DFT results

Q: What does GGA-PBEsol give for Fe3Ru3La2Si4 (P2/m) (uniaxial [010] strain of -1.5%)?
A: The DOS within ~0.4 eV of EF is 0.844 states/eV per atom, the spin polarisation near the Fermi level is -42.05 %, the maximum atom-resolved spin moment is 1.359 μB and the uniaxial stress (+ tensile, − compressive) is -2.286 GPa.

Q: What does AM05 give for Hg2Cd3Te5 (R3m) (biaxially strained by +2% in the (100) plane)?
A: The V/N is 36 Å3/atom.

Task: estimate the rVV10 result for Mo3WSe8 (P-6m2).
Answer: V/N 21 Å3/atom

Task: estimate the rev-vdW-DF2 result for Hf2SSe3 (P3m1) (biaxially strained by +1% in the (0001) plane).
Answer: V/N 25 Å3/atom

Q: What does GGA-PBE give for Ca2MnCuO6 (P4/mmm)?
A: The DOS within ~0.2 eV of EF is 0.650 states/eV per atom, the spin polarisation near the Fermi level is 53.49 % and the maximum atom-resolved spin moment is 1.964 μB.

Task: estimate the MACE-MPA-0 (machine-learned potential) result for AlNiFeRu (F-43m) (uniaxial [111] strain of +1.6%).
Answer: strain-induced change in total energy 2.825 meV/atom and uniaxial stress (+ tensile, − compressive) 4.347 GPa

Q: What does SCAN give for rhombohedral perovskite potassium niobate?
A: The computed direct gap Eg,dir is 3.322 eV.

Q: What does GW (G0W0 from PBE) give for diamond (carbon) (biaxially strained by -1% in the (111) plane)?
A: The computed direct gap Eg,dir is 7.253 eV.
Experimentally, unstrained C (diamond, Fd-3m) has a smallest direct gap of 7.12 eV (onset of direct absorption, natural diamond, optical absorption).

Task: estimate the HSE06@PBE result for Ga6P5As (P-4m2) (+1% [100] uniaxial strain, lateral dimensions fixed).
Answer: computed Eg 2.1 eV

Task: estimate the GGA-PBE result for SnGeSiO6 (P2) (remark: doubtful).
Answer: mh* (harmonic average over directions) 2.426 m_0

Task: estimate the PET-OMAD-S (machine-learned potential) result for InGa4Sb5 (R3m).
Answer: V/N 30 Å3/atom

Task: estimate the GGA-PBE result for Ga4ZnMgO8 (F-43m).
Answer: static k value 11

Task: estimate the BLYP result for SnMnCl6 (R3) (biaxially strained by +2% in the (0001) plane).
Answer: maximum atom-resolved spin moment 4.329 μB

Q: What does GGA-PBEsol give for Sc2Fe17C3 (R-3m) (-1.2% uniaxial strain along [0001])?
A: The V/N is 11 Å3/atom.

Task: estimate the CHGNet 0.3.0 (machine-learned potential) result for B1 magnesium oxide (+3% biaxial strain in (001), no Poisson relaxation).
Answer: strain-induced change in total energy 15.47 meV/atom and average in-plane stress (σxx + σyy)/2 (tensile > 0) 8.142 GPa

Q: What does GGA-PBE give for WTi (Cmmm) (biaxially strained by +3% in the (010) plane)?
A: The V/N is 17 Å3/atom.